Ir2Rh4Al3Ga3 (Pmmm) (+1.6% uniaxial strain along [100]) was studied in r²SCAN, where its unit-cell edge length a equals 3.045 angstrom, its b-axis lattice constant equals 5.945 angstrom, its lattice constant c equals 8.938 angstrom, its density equals 11.14 g/cm^3, its nearest-neighbor distance averaged over all atoms equals 2.591 angstrom and its min. Al–1NN distance equals 2.588 angstrom.

Within PBEsol+D3, BaCdO$_{2}$ (No. 152) (remark: doubtful: it includes the strain energy of another functional's geometry) is found to have an enthalpy of formation of -1.83 eV per atom.

Ni$_{4}$Pd$_{3}$ (No. 44) (moments aligned ferromagnetically) was studied in GGA-PBEsol, where its enthalpy of formation equals 0.05 eV per atom.

Within PBEsol+SOC, CeCuPb (No. 194) is found to have a net spin moment of 0.30 μB/atom.

CrN$_{5}$W$_{3}$Zr (No. 160) was studied in r²SCAN (remark: doubtful), where its electronic DOS in a window of about ±0.2 eV centered on the Fermi energy equals 0.396 states/eV per atom.

BiNa$_{2}$O$_{4}$Sb (No. 5) was studied in MACE-MPA-0+D3(BJ) (machine-learned potential) (remark: without LO-TO splitting), where its maximum zone-center phonon frequency (no LO-TO splitting) equals 541 1/cm.

Al$_{3}$NiPt (No. 156) was studied in GGA-PBEsol (remark: without LO-TO splitting), where its maximum zone-center phonon frequency (no LO-TO splitting) equals 383 1/cm.

Within rVV10, C6H8Cl2N2Ni (P2/c) (at 1.5 GPa) is found to have a volume per atom of 10.1 Å3/atom.